Cl5Cs2FIr (I4mm, No. 107), (100) slab, 3.6 Å slab
functional: HSE06
magnetization M: 0.11 Bohr magnetons per atom

CuFePd3 (Cmcm, No. 63), (001) slab, 5.8 Å slab
functional: LDA
magnetization M: 0.85 Bohr magnetons per atom

CrPd5Au6 (Immm)
functional: PBEsol
remark: not the ground state
magnetization M: 0.33 Bohr magnetons per atom

IrNpSn (P-62m, No. 189), (10-10) slab, 12.6 Å slab
functional: LDA
magnetization M: 1.14 Bohr magnetons per atom

NpPd3 (P63/mmc, No. 194), (0001) slab, 21.3 Å slab
functional: PBEsol
magnetization M: 0.85 Bohr magnetons per atom

HoNaS2 (R-3m, No. 166)
functional: r2SCAN
remark: not the ground state
magnetization M: 1.00 Bohr magnetons per atom

F8Fe2Mn (I-42m, No. 121)
functional: HSE06
remark: not the ground state
magnetization M: 1.36 Bohr magnetons per atom

O6Ti2W, film with its surfaces parallel to the (10-10) planes, film thickness ~13 Å, plane indexed on the ordered lattice, V replacing the outermost Ti atoms
functional: LDA+U
magnetization M: 0.20 Bohr magnetons per atom